DFT results

Compound  Case  Functional  Remark  Transition level below conduction band (+2/0) [eV]  Transition level above valence band (+2/0) [eV]
peroxide-type STH defect (q = +2) in a-InGaZnO4  on atoms within a few Å of an O site at the top of the valence band, originally bonded to Zn at 1.97 Å, Ga at 1.99 Å, In at 2.13 Å, Zn at 2.16 Å  HSE06  a learned potential made the glass; not checked against measurements, and a related check on crystals missed; one site in one model  1.59  0.99